First-principles data

La₂Ir₃CoSi₄ (P4̄m2, tetragonal), Ba on the La site (BaLa), sublattice concentration 1/6; MACE-MPA-0 (machine-learned potential); substitution energy 1.97 eV
Y₂CoNi₃As₄ (C222, orthorhombic), Cu on the Ni site (CuNi) (5-fold site), sublattice concentration 1/9; PET-OMat-S (machine-learned potential); substitution energy 0.86 eV